Computed values

When the (110) facet of TaThB₄ [Cmmm] is calculated with r²SCAN+rVV10, the work function Φ is 4.01 eV.

When stannite CuZn2InS4 [I-42m] is calculated with r²SCAN+rVV10, the density ρ is 4.51 g cm⁻³, the decomposition energy (negative if stable) is 5 meV atom⁻¹ and the cohesive energy is 3.60 eV per atom.

When Sc₃LiO₄ [I4/mmm] is calculated with r²SCAN+rVV10, the G-modulus is 123 GPa and the Young's modulus of elasticity is 302 GPa.

When the (111) facet of Ga₃Ta₅ [I4/mcm] is calculated with r2SCAN meta-GGA, the surface energy γ is 2.48 J/m2.

We ran r2SCAN meta-GGA on the (111) facet of InNb₅ [C2/m] and found that its surface energy γ is 2.19 J/m2.

When BiCe₂Te [P4/mmm] is calculated with r²SCAN+rVV10 (remark: the magnetic order is undecided), the net magnetization is 0.00 μB per atom.

When Hᵢ in Pd₄BaB [Pnma] is calculated with MS2 (remark: in a cell of 24 atoms), the Eb of one added H atom is 0.04 eV and the ΔV on adding one H atom is 4.6 Å3.

We ran r²SCAN+U, for its lowest face on CrMnNaF₆ [P321] and found that its surface energy γ is 0.54 J/m2.